alpha-quartz SiO2 (P3221), N on O's site next to interstitial F, net spin 0 μB at charge 0 and 1 μB at charge -1
functional: HSE
acceptor ionization energy (0/-): 4.53 eV
Ec − ε(0/-): 3.29 eV

ferroelectric orthorhombic HfO2, scandium incorporated on the hafnium sublattice (ScHf), +1 charge state, S = 1, near-C1 symmetry
functional: PBEsol on HSE06 geometries
remark: a lower, rearranged state exists; the electron may be partly the host's own
net unpaired spin on all hafnium atoms combined: -0.06 electrons
net unpaired spin on all oxygen atoms combined: 2.07 electrons
net unpaired spin on all scandium atoms combined: -0.02 electrons

amorphous indium gallium zinc oxide with an atomic ratio of In:Ga:Zn = 1:1:2, Zn atom (bonded to 4 O; 2.45 Å from the defect) at two interstitial H from a split H2 (charge 0; as one H on metal and a hydroxyl; the metals nearest to either H are Zn at 1.6 Å, Zn at 2.5 Å, In at 2.6 Å, In at 2.6 Å and In at 2.8 Å)
functional: LAK on r2SCAN geometries
remark: such values missed their lab check; a learned potential made the glass
zinc-67 quadrupolar coupling C_Q: 26.9 MHz

monoclinic ZrO2 (P21/c), Ru on Zr's site, charge -3, spin 1/2, about C1 symmetry, nucleus: O with 2 Zr at 1.92 to 2.00 Å, 2.89 Å from the atom with the most spin
functional: r2SCAN on HSE06 geometries
remark: this charge is never the stable one; the sign means little, as η is near 1
quadrupolar coupling constant χ of oxygen-17: 1.27 MHz

4H-SiC, carbon-magnesium pair (CSi–MgSi), 4H polytype, charge 0, spin 1, on the hexagonal site of Si and the quasi-cubic site of Si, about C1 symmetry, nucleus: Si with 4 C at 1.85 to 1.88 Å, 1.85 Å from the atom with the most spin
functional: r2SCAN on HSE06 geometries
remark: the ground state is unsure; the isotropic part lacks core polarization
isotropic hyperfine constant a(²⁹Si): 27.5 MHz
²⁹Si anisotropic HFCC A_aniso (A∥ = A_iso + 2A_aniso): 0.43 MHz

homogeneous gas reaction in which CoCl2 oxidatively adds SiH2Cl2 to afford Co(SiH2Cl)Cl3
functional: ωB97X-D3(BJ)
remark: a species has a lower, rearranged form; a species is a high-lying sextet, not what would really form
Hirshfeld (stockholder) charge of cobalt in the product: 0.33 e

rhombohedral GaInZnO4 (R3m), tin incorporated on the gallium sublattice (SnGa), modeled as ordered, charge state q = +1
functional: PBEsol (partly with r2SCAN force constants) + T-matrix
remark: not checked against measurements; the defect's scattering is probably a little low; a charged defect's resonance can depend on the cell's size; the real, disordered material conducts heat much less well
lowest phonon scattering resonance frequency (sharp or broad) from phase-shift analysis: 3.9 THz

Si–H bond oxidation in SiH(OH)2-H by aqueous peracetic acid (PAA), extra explicit H2O: 3, etchant: 1 mol/L, reaction type: multistep oxidation
functional: DLPNO-CCSD(T)/CBS//B3LYP-D4 plus ωB97M-V/SMD solvation
remark: this method missed its lab check; the change with temperature is unreliable
log10 of the per-bond transition state theory rate in s⁻¹ at 80 °C in 1 M etchant: -3.1

3C-GaP, silicon incorporated on the phosphorus sublattice (SiP), ground-state structure at each charge state q
functional: HSE
remark: not checked against measurements
isotropic elastic dipole in charge state -1 with the Fermi level at the VBM (positive for lattice expansion): 2.2 eV

Mo–O bond scission in MoO2(OH)-OMoO2OH, a molecular model of MoO3, via acidic hydrolysis with H3O⁺ in water, no explicit water beyond the model, etchant concentration 1 mol·L⁻¹, hydrolysis mechanism
functional: ωB97M-V/C-PCM//B3LYP-D4
remark: this method missed its lab check; rough, as its top isn't a saddle; the metal has fewer neighbors than in many solids, so may react far more easily than its film; the metal may hold too few waters; with so few waters the barrier may be far off; ωB97M-V's barriers on metals are below measured ones; forms with a further bridge, which can be much lower, were left out
Gibbs energy of activation at 25 °C taken as the largest increase from the reactants or any preceding minimum: 79.5 kJ/mol
log10 of the per-bond transition state theory rate in s⁻¹ at 25 °C in 1 M etchant: -1.1

Ru replacing Co at the coincident-site interface formed by Si-terminated CoSi2(111) and Ta-terminated WC-type TaN(0001), substitutional at the Co site under greatest compression, 0.86 nm² per solute, 7:12 supercell matching, rotation 10.9°, in-plane strain in TaN of -2.2% and -2.2%
functional: r²SCAN
remark: not checked against measurements; an idealized interface, with no sites tried inside the TaN
solute segregation energy, referenced to a substitutional site in bulk CoSi2 (negative values favour segregation): -0.18 eV

wurtzite AlN, yttrium incorporated on the aluminum sublattice (YAl), N↑ − N↓ equivalent to 1 μB at q = +1 and 0 μB at q = 0
functional: HSE
remark: from an extrapolated curve; such barriers missed their lab check, and real ones can be far lower
non-radiative hole-capture barrier by Marcus theory, starting from charge state 0: 0.13 eV

cubic Si (Fd-3m), interstitial Au at the 90° Shockley partial, Burgers vector 1/6⟨112⟩, line along ⟨110⟩, glide plane (111), core structure: glide set, with the single-period reconstruction, one defect per 15.4 Å of line
functional: HSE06 on r2SCAN geometries
remark: not checked against measurements
most stable charge state at the dislocation core with the Fermi level at mid-gap: 1 e
equilibrium charge state q in the bulk for EF = E_VBM + Eg/2: 1 e
+1/-1 charge-state transition energy at the dislocation core, referenced to the bulk valence band edge: 0.66 eV
(+1/-1) transition level above the bulk valence band maximum for the defect in bulk material: 0.95 eV

amorphous oxide of In and Zn in the atomic ratio 5:1, O atom (neighbours In at 2.03 Å (which has 5 O), In at 2.06 Å (5 O), In at 2.12 Å (5 O)), undefected host, quenched structure no. 5, broadening width 1 eV, energies corrected to reproduce the experimental peak in ZnO
functional: LAK with a full core hole on r2SCAN geometries
remark: not checked against measurements; a learned potential made the glass
cross section at the 1st of 2 maxima in the O K-edge NEXAFS spectrum: 1.04 Mb
oxygen K-edge photoabsorption cross section at peak 2 of 2: 0.72 Mb

N replacing O near the interface of an amorphous Al2O3 layer on amorphous InGa3Zn2O8, 4-coordinated site (all Al) in amorphous Al2O3, 5.2 Å away from interface 1
functional: r²SCAN
remark: one site in one model; includes a wider rearrangement of the stack; not converged with the cell's size; the same calculation in HSE06 missed its lab check
Fermi level above the amorphous InGa3Zn2O8 VBM at which charge states +3 and +1 have equal formation energy: 0.71 eV

W/o-Hf0.5Zr0.5O2/W stack in short circuit ((001)-oriented Pca2_1 film, (110)-oriented metal), 8 cation planes thick, ordered alloy, bcc W strained to fit the film, abrupt single-domain model, polarization counted from cubic fluorite, with Ti in place of the metal of the electrode's first plane at its top interface, polarized away from the top interface, planes counted from the interface that the polarization points away from
functional: r2SCAN+rVV10
remark: not checked against measurements
out-of-plane polar off-centering of cations relative to anions in cation plane 2: 0.31 angstrom
out-of-plane polar off-centering of cations relative to anions in cation plane 3: 0.32 angstrom
out-of-plane polar off-centering of cations relative to anions in cation plane 4: 0.33 angstrom
out-of-plane polar off-centering of cations relative to anions in cation plane 5: 0.33 angstrom
out-of-plane polar off-centering of cations relative to anions in cation plane 6: 0.33 angstrom
out-of-plane polar off-centering of cations relative to anions in cation plane 7: 0.33 angstrom

amorphous In-Ga-Zn oxide (In:Ga:Zn = 1:4:1), O atom (bonded to 1 In, 1 Ga and 2 Zn; 3.90 Å from the defect) at an O vacancy (charge 0; the missing O was bonded to 1 In, 1 Ga and 1 Zn; nearest metals Ga at 1.5 Å, In at 1.8 Å, Zn at 2.5 Å, Ga at 3.3 Å and Ga at 3.5 Å)
functional: r²SCAN
remark: not checked against measurements; a learned potential made the glass; with the core hole its sign may differ
initial-state O 1s core-level binding energy shift relative to the O average in the defect-free film: 0.04 eV
initial-state oxygen 1s core-electron binding energy minus that of the same atom without the defect: -0.09 eV

amorphous indium gallium zinc oxide with an atomic ratio of In:Ga:Zn = 2:1:1, O atom (neighbours Ga at 1.83 Å (which has 4 O), Zn at 1.94 Å (4 O), In at 2.11 Å (5 O); 3.02 Å from the defect) at an O vacancy (charge +2; the missing O was bonded to 1 In, 2 Ga and 1 Zn; nearest metals Ga at 2.1 Å, Ga at 2.3 Å, In at 2.7 Å, Ga at 3.0 Å and Zn at 3.0 Å), convolved with a 1 eV broadening function, energies calibrated on the observed peak of ZnO
functional: r2SCAN with a full core hole
remark: such values missed their lab check; a learned potential made the glass; includes a lasting rearrangement of the glass
O K-edge onset energy (σ = 0.25 Mb): 531.80 eV
spectral centroid Ec of the oxygen K-edge absorption in the range 528 to 548 eV: 538.48 eV
O K-edge XAS peak position (1st of 3 peaks): 534.1 eV
photon energy of O K-edge absorption peak 2 of 3: 538.6 eV
energy position of peak 3 of 3 in the O K-edge absorption spectrum: 546.6 eV

cubic BN (F-43m), vanadium incorporated on the boron sublattice
functional: r2SCAN with HSE06 band edges
remark: such peaks were too low in GaN; this method missed its lab check on levels
peak emission energy Eem for electron capture at charge +1 (if radiative): 3.03 eV

hexagonal TaN (P-62m), helium diffusing interstitially, slowest diffusion direction, parallel to the (001) plane
functional: r2SCAN + harmonic transition-state theory
remark: not checked against measurements; most of the impurity would be trapped at vacancies, so a measured diffusivity would be lower
log₁₀ D (D in m²/s) at 100 °C: -43.2
log₁₀ D (D in m²/s) at 400 °C: -26.7
log₁₀ D (D in m²/s) at 800 °C: -19.1
Arrhenius activation energy Ea of diffusion at 400 °C: 2.72 eV
log10 D0 (D0 in m²/s, T = 400 °C): -6.3

single Cu adatom on the Al(111) surface alloy with 25 at.% Ru in the outermost layer
functional: transition-state theory on PBEsol with r2SCAN+rVV10's prefactor
remark: not checked against measurements; the adatom is only metastable, as it can enter the surface; a lower site may have been missed; the adatom is metastable, as it's lower once it enters or rearranges the surface; the adatom is partly embedded, or the surface buckles under it; the added element's arrangement is assumed; the prefactor is assumed, and may be tenfold off; only a scale, as the barrier is under 3 kT
exchange rate per path with a surface atom at 100 °C: 3.1e+11 s⁻¹
exchange rate per path with a surface atom at 250 °C: 6.7e+11 s⁻¹
exchange rate per path with a surface atom at 400 °C: 1e+12 s⁻¹

ZrO2 (Pca2₁) doped with Sn at 6.25% of the cation sublattice, coherently strained (111) film, -2% biaxial, disorder represented by one Zr30Sn2O64 quasirandom cell, single ferroelectric domain, 1-axis long, 3-axis parallel to the fluorite-referenced polarization
functional: GGA-PBEsol
remark: not checked against measurements
piezoelectric strain coefficient d33,f of a clamped thin film, normal to the film plane: -3.50 pm/V

hexagonal La2O3 (P-3m1), N on O's site next to N on O's site, charge +2, spin 1, on the O site with 6 La at a mean 2.73 Å and the O site with 4 La at a mean 2.39 Å, about Cs symmetry, nucleus: La with 6 O at 2.31 to 2.86 Å and 1 N at 2.70 Å, 2.7 Å from the atom with the most spin, mean of 2 alike
functional: PBEsol on HSE06 geometries
atomic spin population (Voronoi partitioning): 0.044 electrons

clean (111) surface of Cu2O, Cl atom (in Cl3Si; bonded to Si, and to Cu of the surface) of reacted SiCl4 (split into Cl3Si (on Cu and O) and Cl (on Cu)), at a coverage of 0.81/nm²
functional: PBEsol ΔSCF on r2SCAN+rVV10 geometries
remark: its lab check passed, but had no case like this; another termination may be more stable; the surface is metastable, as it has a lower form; includes a rearrangement of the slab; other products may be lower; less sure, as electrons probably drifted into a level that the hole pulls down
Cl 2p3/2 binding energy (referenced to the vacuum level of the adsorbate-free surface, calibrated to one measured line): 205.81 eV